Computed values

SrTaF$_7$ (P2$_1$/m) by r²SCAN -> average nearest-neighbor distance around Ta (CN = 7) 1.960 Å